When Ca3BeON2 [P4/mmm] is calculated with r2SCAN, the dNN(Be–N) is 1.54 Å and the dNN(Ca–O) is 2.29 Å.

We ran r2SCAN on hexagonal Sc3Ru2RhAl3 [P-62m, No. 189] and found that its dNN(Rh–Al) is 2.55 Å, its dNN(Ru–Al) is 2.58 Å and its dNN(Sc–Rh) is 2.78 Å.

When tetragonal YTi2Pd9 [P4/mmm, No. 123] is calculated with r2SCAN, the dNN(Ti–Pd) is 2.70 Å, the first-neighbor distance r(Pd–Pd) is 2.73 Å and the dNN(Y–Pd) is 2.80 Å.

We ran r2SCAN+rVV10 on orthorhombic KLiAg2Cl4 [I222, No. 23] and found that its dNN(Li–Cl) is 2.34 Å, its dNN(Ag–Cl) is 2.49 Å and its dNN(K–Cl) is 3.16 Å.

When triclinic C9H14CuF3O3S [P-1, No. 2] is calculated with r2SCAN+rVV10, the dNN(H–C) is 1.09 Å, the dNN(C–F) is 1.33 Å, the dNN(O–S) is 1.43 Å and the dNN(Cu–C) is 1.98 Å.

We ran r2SCAN+U on FeP4O12 [Pnma] and found that its dNN(P–O) is 1.49 Å and its dNN(Fe–O) is 2.00 Å.

We ran r2SCAN+rVV10 on hexagonal Cs6WAs4 [P63mc, No. 186] and found that its dNN(W–As) is 2.39 Å and its dNN(Cs–As) is 3.55 Å.

When Ba2Si [Pnma] is calculated with r2SCAN, the dNN(Ba–Si) is 3.32 Å.

We ran r2SCAN+rVV10 on triclinic C10H14B2Cl4MnN2O4 [P-1, No. 2] and found that its dNN(Mn–Cl) is 2.48 Å.

When monoclinic Sc2Rh3Ga2 [C2/m, No. 12] is calculated with r2SCAN, the dNN(Rh–Ga) is 2.49 Å and the dNN(Sc–Rh) is 2.69 Å.

We ran r2SCAN on monoclinic CaBiO3 [C2/c, No. 15] and found that its dNN(Bi–O) is 2.10 Å and its dNN(Ca–O) is 2.33 Å.

When ScPt2Ag [P4/mmm] is calculated with r2SCAN, the dNN(Pt–Ag) is 2.82 Å and the dNN(Sc–Pt) is 2.82 Å.

We ran r2SCAN+rVV10 on Ag2SnSbS4 [Pmn21] and found that its dNN(Sb–S) is 2.51 Å, its dNN(Ag–S) is 2.69 Å and its dNN(Sn–S) is 2.71 Å.

We ran r2SCAN on tetragonal VMn3Pd12 [P4/mmm, No. 123] and found that its first-neighbor distance r(Pd–Pd) is 2.72 Å, its dNN(V–Pd) is 2.72 Å and its dNN(Mn–Pd) is 2.74 Å.

We ran r2SCAN+rVV10 on orthorhombic CaAu2SnS4 [I222, No. 23] and found that its dNN(Au–S) is 2.32 Å, its dNN(Sn–S) is 2.43 Å and its dNN(Ca–S) is 2.81 Å.

We ran r2SCAN on hexagonal CaBi4Si3O13 [P63, No. 173] and found that its dNN(Si–O) is 1.62 Å, its dNN(Bi–O) is 2.23 Å and its dNN(Ca–O) is 2.40 Å.

We ran r2SCAN+rVV10 on monoclinic KLiSnAs2 [C2/m, No. 12] and found that its dNN(Li–As) is 2.53 Å, its dNN(Sn–As) is 2.60 Å and its dNN(K–As) is 3.32 Å.

We ran r2SCAN+rVV10 on CsYCdBr6 [P312] and found that its dNN(Cd–Br) is 2.78 Å, its dNN(Y–Br) is 2.80 Å and its dNN(Cs–Br) is 3.56 Å.

When orthorhombic VCoNiIr [Pmmm, No. 47] is calculated with r2SCAN, the dNN(Co–Ni) is 2.56 Å and the dNN(V–Ir) is 2.56 Å.

When hexagonal LaAu2Al3 [P6/mmm, No. 191] is calculated with r2SCAN, the dNN(Au–Al) is 2.69 Å and the dNN(La–Au) is 3.26 Å.

When hexagonal LaIr3Si2 [P6/mmm, No. 191] is calculated with r2SCAN, the dNN(Ir–Si) is 2.45 Å and the dNN(La–Si) is 3.25 Å.

When orthorhombic Sc2Pt2Al [Immm, No. 71] is calculated with r2SCAN, the dNN(Pt–Al) is 2.55 Å and the dNN(Sc–Pt) is 2.77 Å.

We ran r2SCAN on monoclinic Rb3Sm2YO6 [C2/m, No. 12] and found that its dNN(Y–O) is 2.32 Å, its dNN(Sm–O) is 2.37 Å and its dNN(Rb–O) is 2.92 Å.

When orthorhombic Cu8AuZn4 [Pmm2, No. 25] is calculated with r2SCAN, the dNN(Cu–Zn) is 2.42 Å, the first-neighbor distance r(Cu–Cu) is 2.43 Å and the dNN(Cu–Au) is 2.53 Å.

When Na2TlInF6 [R3] is calculated with r2SCAN, the dNN(In–F) is 2.08 Å, the dNN(Na–F) is 2.23 Å and the dNN(Tl–F) is 2.61 Å.

When orthorhombic RbK2PtO2 [Pnnm, No. 58] is calculated with r2SCAN, the dNN(Pt–O) is 1.94 Å, the dNN(K–O) is 2.56 Å and the dNN(Rb–O) is 3.01 Å.

When C14H18Cl2N6O6 [P-1] is calculated with r2SCAN+rVV10, the dNN(H–N) is 1.01 Å, the dNN(H–O) is 1.03 Å, the dNN(C–H) is 1.08 Å, the dNN(C–O) is 1.23 Å, the dNN(C–N) is 1.32 Å and the dNN(C–Cl) is 1.74 Å.

We ran r2SCAN+rVV10 on C18H10Cl2N2O4 [P21/c] and found that its dNN(H–O) is 1.03 Å, its dNN(C–H) is 1.08 Å, its dNN(C–O) is 1.23 Å, its dNN(C–N) is 1.34 Å, its first-neighbor distance r(C–C) is 1.36 Å and its dNN(C–Cl) is 1.72 Å.

We ran r2SCAN+rVV10 on (NH4)2TiF6 [P-3m1] and found that its dNN(N–H) is 1.02 Å and its dNN(Ti–F) is 1.87 Å.

When tetragonal Sc5In4Al [P4/mmm, No. 123] is calculated with r2SCAN, the dNN(Sc–Al) is 3.00 Å and the dNN(Sc–In) is 3.13 Å.

We ran r2SCAN on cubic Rb2CaIrO6 [Fm-3m, No. 225] and found that its dNN(Ir–O) is 1.87 Å, its dNN(Ca–O) is 2.33 Å and its dNN(Rb–O) is 2.98 Å.

When BiNi2Te3 [P-3m1] is calculated with r2SCAN+rVV10, the dNN(Ni–Te) is 2.53 Å and the dNN(Bi–Ni) is 2.69 Å.